First-principles data

Rh3Al4 (space group Cm) was studied in DFT (PBEsol), where its E_f equals -0.8 eV atom⁻¹.
CaLaAlO4 (space group I4mm) was studied in DFT (PBE), where its E_f equals -3.2 eV atom⁻¹.
PbTiO2Te (space group P4/mmm) was studied in SCAN (remark: doubtful: it includes the strain energy of another functional's geometry), where its E_f equals -1.4 eV atom⁻¹.
ordered AlTe0.25Se0.5S0.25 (space group P3m1) was studied in MACE-MPA-0+D3(BJ) (machine-learned potential), where its E_f equals -0.6 eV atom⁻¹.
Within MACE-MPA-0 (machine-learned potential), BaHgTe2 (space group R-3m) is found to have an E_f of -0.8 eV atom⁻¹.
Within PET-OMAD-S (machine-learned potential), ordered Hf0.5Ti0.5N (space group P-6m2) is found to have an E_f of -1.9 eV atom⁻¹.
LaDyAl2O6 (space group R32) was studied in SevenNet-0 (machine-learned potential), where its E_f equals -3.3 eV atom⁻¹.
Within MACE-MPA-0+D3(BJ) (machine-learned potential), cadmium metastannate (space group C2/m) is found to have an E_f of -1.6 eV atom⁻¹.
wolframite-type MnReO4 was studied in PBE+U, where its E_f equals -2.1 eV atom⁻¹.
Within PBE+U, CdMnC2O6 (space group R-3) is found to have an E_f of -1.9 eV atom⁻¹.
Within LAK, In7P6As (space group R3m) (remark: doubtful: it includes the strain energy of another functional's geometry) is found to have an E_f of -0.5 eV atom⁻¹.
CaSrZrSnO6 (space group F-43m) was studied in DFT (PBEsol), where its E_f equals -2.8 eV atom⁻¹.